Computed values

According to HSEsol, YTiIr2Al (space group I-4m2) has a volume of 17.9 Å³ per atom.
At the CHGNet 0.3.0 (machine-learned potential) level, Bi<sub>2</sub>VSbO<sub>8</sub> (space group I-4) (P = 20 GPa) shows a volume of 12.0 Å³ per atom.
At the GFN1-xTB (tight binding) level, Nb<sub>8</sub>Hf (space group I4/mmm) shows a volume of 19.9 Å³ per atom.
At the r²SCAN level, ScPdSn (space group F-43m) shows a volume of 21.5 Å³ per atom.
At the GGA-PBEsol level, Zr<sub>2</sub>Ir (space group I4/mcm) shows a volume of 19.7 Å³ per atom.
At the r²SCAN level, Sn2GePb5 (space group Pm) shows a volume of 37.8 Å³ per atom.
At the PET-MAD-S 1.6 (machine-learned potential) level, Li8SF6 (space group R-3) shows a volume of 10.5 Å³ per atom.
According to r²SCAN+D3(BJ), Zr<sub>3</sub>S<sub>2</sub>Se<sub>4</sub> (space group R3) (P = 0.5 GPa) has a volume of 24.2 Å³ per atom.
According to SevenNet-0 (machine-learned potential), ZrPt<sub>2</sub>Zn (space group P4/mmm) has a volume of 16.7 Å³ per atom.
According to GGA-PBEsol, La2GaTe (space group P4/mmm) has a volume of 31.3 Å³ per atom.
At the HISS level, Cs<sub>2</sub>SeCl<sub>4</sub>Br<sub>2</sub> (space group I4/mmm) shows a volume of 33.2 Å³ per atom.
According to r²SCAN, Rb<sub>2</sub>AgRhF<sub>6</sub> (space group Fm-3m) has a volume of 16.3 Å³ per atom.
At the MS-PBEl level, PdPtSe<sub>2</sub> (space group Pmmm) shows a volume of 21.7 Å³ per atom.
According to AM05, Li4OI2 (space group I4/mmm) has a volume of 18.6 Å³ per atom.
According to GGA-PBEsol, Cs<sub>2</sub>K<sub>2</sub>BeBi<sub>2</sub> (space group R3m) has a volume of 46.3 Å³ per atom.
According to r²SCAN, SiCN<sub>2</sub> (space group Pmn2<sub>1</sub>) (ε<sub>biax</sub> = +2% in the (001) plane) has a volume of 9.1 Å³ per atom.